Crystal & Symmetry & Case & Functional & Remark & Surface energy σ [J/m²] \\
\hline
V3Zn & Pm-3n & (111) surface & r²SCAN & - & 2.36 \\
Hf3SiO8(10-3) & C2 & - & r²SCAN & - & 1.62 \\
Cd6GeO8 & Fm-3m & (311) surface & r²SCAN & may be polar & 1.17 \\
Zr2Al3(131) & Fdd2 & - & r²SCAN & - & 1.94 \\
Bi4MgO9(111) & P2/c & - & r²SCAN & - & 0.56 \\
MnCoB3(170) & Cmcm & - & r²SCAN & - & 2.15 \\
Ni(BF4)F(110) & C2/c & - & r2SCAN+U & - & 0.29 \\
Sc4S3(111) & I-43d & - & r²SCAN & - & 1.21 \\
BaSi6N8 & Imm2 & (110) surface & r2SCAN+rVV10 & may be polar & 2.71 \\
Zn9Mn3(PO4)8 & P-1 & (111) surface & r2SCAN+U & - & 0.93 \\
SrCd2P2(10-11) & P-3m1 & - & r²SCAN & - & 0.51 \\
VCo4Ga3 & I4/mmm & (101) surface & r²SCAN & - & 2.12 \\